Simulation summary

Formula	Space group	System	Method	Remark	Result
V2WFe	Fm-3m	(110) surface, 10.4 Å film	r²SCAN	doubtful	average nearest-neighbor distance 2.551 Å; z_max − z_min of the slab's atomic positions 8.535 Å; shortest interatomic distance 2.526 Å
ZrAuGa	P-6m2	(11-20) surface, 4.3 Å film	HSE	doubtful: it includes the strain energy of another functional's geometry	surface formation energy 1.6 J/m2
La3PdSn3Ge2	P-62m	(10-10) surface, 13.2 Å film	r²SCAN	-	average nearest-neighbor distance 2.909 Å; z_max − z_min of the slab's atomic positions 11.82 Å; shortest interatomic distance 2.726 Å
W2B3	Imm2	(1 0 0) surface, 7.6 Å film	r²SCAN	-	D(E) averaged from about 0.2 eV below to about 0.2 eV above E_F 0.309 states/eV per atom